At the r2SCAN+rVV10 level, Hg2SIBr (C2/m, monoclinic) shows an electron effective mass at 16° from the normal to the bc plane of 0.21 m₀, an electron effective mass along b of 0.23 m₀ and a conduction-band effective mass at 16° from the c axis of 0.40 m₀.

At the r2SCAN+rVV10 level, Ba6Rh2PBr3 (C2/m) shows an electron effective mass at 10° from [101] of 0.76 m₀, an electron effective mass along b of 2.2 m₀ and an electron effective mass at 13° from [10−1] of 2.5 m₀.

According to r2SCAN+rVV10, C6H10N8S2 (C2/c, monoclinic) has an electron effective mass at 22° from [10−1] of 2.8 m₀, an electron effective mass along b of 6.0 m₀ and an electron effective mass at 17° from [101] of 11 m₀.

According to DFT-r2SCAN, Bi3O2(AsO4)2 (P-1) has an effective electron mass along a direction 6° from [010] of 2.1 m₀, an electron effective mass at 7° from the normal to the bc plane of 4.8 m₀ and an electron m* at 13° relative to the a–b plane normal of 12 m₀.

At the DFT-r2SCAN level, GdAu2O4 (C2/c, monoclinic) shows an electron m* at 10° relative to the a–b plane normal of 3.0 m₀, an electron effective mass at 10° from the a axis of 4.3 m₀ and an electron effective mass along b of 5.8 m₀.

At the r2SCAN+U level, Ba5Co5O13F (Cc, monoclinic) shows an electron effective mass along b of 4.1 m₀ and a me*[100] of 5.9 m₀.

According to r2SCAN+rVV10, MgGa2SnAs4 (I-42m, tetragonal) has an in-plane electron effective mass m*ab of 0.072 m₀ and an electron effective mass along [001] of 0.075 m₀.

At the r2SCAN+rVV10 level, PuIBrF (R3m, rhombohedral) shows an in-plane electron effective mass m*ab of 14 m₀.

At the DFT-r2SCAN level, CdZnS2 (Pmn21) shows an electron effective mass along [001] of 0.18 m₀, an electron effective mass along b of 0.19 m₀ and a me*[100] of 0.19 m₀.

At the r2SCAN+rVV10 level, K2NbBr6 (P21/c) shows an electron m* at 11° relative to the a–b plane normal of 3.0 m₀, an electron effective mass along b of 4.4 m₀ and an electron effective mass at 11° from the a axis of 4.9 m₀.

According to DFT-r2SCAN, SrSn2F6 (C2/c, monoclinic) has a conduction-band effective mass at 13° from the c axis of 0.71 m₀, an electron effective mass along b of 1.4 m₀ and an electron effective mass at 13° from the normal to the bc plane of 1.9 m₀.

At the r2SCAN+U level, CaMnB2O5 (P21/c, monoclinic) shows an electron effective mass along b of 0.50 m₀, a conduction-band effective mass at 8° from the c axis of 0.53 m₀ and an electron effective mass at 8° from the normal to the bc plane of 0.62 m₀.

At the r2SCAN+rVV10 level, K2CeMgSe4 (P2/m, monoclinic) shows an electron effective mass along b of 15 m₀.

At the DFT-r2SCAN level, RbNaScF5 (C2/c, monoclinic) shows a conduction-band effective mass at 2° from the c axis of 1.6 m₀, an electron effective mass at 2° from the normal to the bc plane of 8.7 m₀ and an electron effective mass along b of 9.3 m₀.

According to DFT-r2SCAN, LiPuO2(AsO4) (P-1, triclinic) has an effective electron mass along a direction 3° from [010] of 7.3 m₀ and an electron effective mass at 10° from [10−1] of 48 m₀.

According to r2SCAN+rVV10, Nd3AgSiSe7 (P63, hexagonal) has an in-plane electron effective mass m*ab of 1.1 m₀ and an electron effective mass along [001] of 0.60 m₀.

According to r2SCAN+rVV10, Ge3Te2Se (P-3m1, trigonal) has an in-plane electron effective mass m*ab of 0.098 m₀ and an electron effective mass along [001] of 0.21 m₀.

According to DFT-r2SCAN, BaZr(PO4)2 (P-3, trigonal) has an in-plane electron effective mass m*ab of 2.9 m₀ and an electron effective mass along [001] of 8.6 m₀.

At the r2SCAN+rVV10 level, C9H12O3 (P-1, triclinic) shows an electron effective mass at 4° from [1−10] of 1.9 m₀ and an electron effective mass at 2° from [110] of 4.4 m₀.

According to r2SCAN+rVV10, SrCaMgBi2 (Cmc21, orthorhombic) has a me*[100] of 0.13 m₀, an electron effective mass along [001] of 0.70 m₀ and an electron effective mass along b of 0.83 m₀.

At the r2SCAN+U level, CrNbF6 (I4/mmm, tetragonal) shows an electron effective mass along [001] of 34 m₀.

According to r2SCAN+rVV10, Cs4P3 (Cmcm) has an electron effective mass along [001] of 3.7 m₀ and a me*[100] of 4.4 m₀.

According to r2SCAN+rVV10, C10H20Cl3NbO2 (P-1, triclinic) has an effective electron mass along a direction 5° from [010] of 25 m₀ and an electron effective mass at 11° from the normal to the bc plane of 39 m₀.

According to r2SCAN+rVV10, lead tetrafluoroberyllate (Pnma, orthorhombic) has an electron effective mass along b of 0.67 m₀, a me*[100] of 0.82 m₀ and an electron effective mass along [001] of 0.96 m₀.

According to r2SCAN+rVV10, C12H16Cs2N12O16Zn (C2/m) has an electron effective mass at 3° from the normal to the bc plane of 1.2 m₀, a conduction-band effective mass at 3° from the c axis of 4.8 m₀ and an electron effective mass along b of 19 m₀.

According to r2SCAN+U+rVV10, RbKNiBr4 (P21/m, monoclinic) has an electron effective mass along b of 34 m₀.

At the DFT-r2SCAN level, Ba2Pb (Pnma, orthorhombic) shows an electron effective mass along b of 0.16 m₀, a me*[100] of 0.52 m₀ and an electron effective mass along [001] of 0.69 m₀.

At the r2SCAN+U level, TlCrMo2O8 (Pnma, orthorhombic) shows an electron effective mass along b of 3.3 m₀.

At the DFT-r2SCAN level, Ba3SrOs2O9 (P-3m1, trigonal) shows an in-plane electron effective mass m*ab of 1.5 m₀ and an electron effective mass along [001] of 2.1 m₀.

According to r2SCAN+rVV10, PbGe2I6 (R-3m, rhombohedral) has an in-plane electron effective mass m*ab of 0.26 m₀ and an electron effective mass along [001] of 28 m₀.

According to r2SCAN+rVV10, Cs4Na2BiAs (P-6m2, hexagonal) has an in-plane electron effective mass m*ab of 0.15 m₀ and an electron effective mass along [001] of 0.23 m₀.

According to r2SCAN+rVV10, Rb2KGaSb2 (Ibam) has an electron effective mass along [001] of 0.43 m₀, a me*[100] of 0.64 m₀ and an electron effective mass along b of 0.89 m₀.